Calculated properties

Fe₃Sc₂GaO₉ (112̄0) surface (#165) by r²SCAN+U => ionization energy 5.8 eV